Computed values

According to LDA, a two-dimensional structure of 2H-VTe$_2$ (1L) (remark: doubtful: it includes the strain energy of another functional's geometry) has a cleaving energy of 0.30 J/m2. According to GGA-PBEsol, tetragonal PaSb$_2$ in #129 has a bulk modulus of 92 GPa. According to RPBE, a (001) film of Pt2Ni3Cu (about 12 Å thick ({101} on the underlying tetragonal axes)) (remark: doubtful) has a WF of 5.21 eV. According to PBE+D3, a two-dimensional structure of rhombohedral BiSbSe$_2$Te in #160 (3-layer) has an electron affinity of 4.77 eV. At the PBE+D3(BJ) level, a two-dimensional structure of monoclinic Y$_2$BNBr$_2$ in #8 (1L) shows a mean nearest-neighbour (NN) spacing of 2.192 Å, a z$_{max}$ − z$_{min}$ of the atomic positions of 6.755 Å, a lattice parameter a of 3.762 Å and a b of 6.955 Å. According to r²SCAN, the (001) surface of monoclinic PdNiSi$_2$ in #11 (11.7 Å thick film) has a WF of 4.62 eV. According to r²SCAN, a neutral missing zinc atom ($\mathrm{V_{Zn}}$) (site 2 of 3) in rhombohedral BeZn$_3$S$_4$ in #160 (relative to the pure elements, supercell of 32 atoms) has a formation energy of 4.41 eV. According to r2SCAN0, a two-dimensional structure of rhombohedral Y$_2$GeI$_2$ in #166 (3-layer) has a calculated direct band gap of 1.857 eV.